Calculated properties

Hg3SeTe2 in I-4m2, uniaxial strain ε = -2.25% along [100]
functional: Stillinger-Weber (force field)
remark: without LO-TO splitting
top zone-centre optical mode: 205 cm^-1

Hg2Zn2Se3Te in Cm, biaxially strained by -2.4% in the (001) plane
functional: PET-MAD-S 1.6 (machine-learned potential)
average volume per atom: 26.9 A^3/atom

CoCu2In2 in P3m1
functional: HSE12s
D(E) averaged from about 0.2 eV below to about 0.2 eV above E_F: 0.235 states/eV per atom
spin polarization near the Fermi level: -9.80 %

Ni3Sb in P63/mmc
functional: optPBE-vdW
formation energy: -0.09 eV per atom
observed: Ni3Sb (δ, Pmmn): formation enthalpy -75.3 kJ/mol

HfCu2Zn in P4/mmm
functional: LDA
lowest zone-center optical phonon frequency (negative if imaginary): 88.34 cm^-1

Nb3Mo3AgAl in Pmm2
functional: r2SCAN
average volume per atom: 16.5 A^3/atom

NiCu in Pmma, on the lattice of PtCu
functional: PBEsol
total magnetic moment per atom: 0.17 Bohr magnetons per atom

VP2 in C2/m
functional: r2SCAN
average volume per atom: 13.6 A^3/atom

Ca3GeO5 in P-43m
functional: rVV10
m_e*: 0.41 m₀

BeCd2SeTe2 in Imm2
functional: r2SCAN
calculated VBM–CBM gap: 1.35 eV

Mg2ZrO4 in Imma
functional: PET-OMAD-S (machine-learned potential)
G_VRH: 67.06 GPa
polycrystalline Young's modulus (Hill): 173.2 GPa
VRH Poisson's ratio: 0.291
polycrystalline longitudinal sound velocity: 7.460 km s⁻¹
polycrystalline shear wave velocity: 4.047 km s⁻¹
θ_D from the mean sound velocity: 590.3 K

TiMoSi in Fmmm
functional: PBEsol
formation energy: -0.61 eV per atom

SbAsN2O2 in P1
functional: r2SCAN
average volume per atom: 17.3 A^3/atom

SrMgSe2 in R3m
functional: PBEsol
average volume per atom: 24.7 A^3/atom

Zn6SnO8 in Fm-3m
functional: optPBE-vdW
m_e*: 0.19 m₀

Ta3AuZn2 in P4/mmm, on the lattice of Ta3CuZn2
functional: PET-OMat-S (machine-learned potential)
remark: without LO-TO splitting
top zone-centre optical mode: 246 cm^-1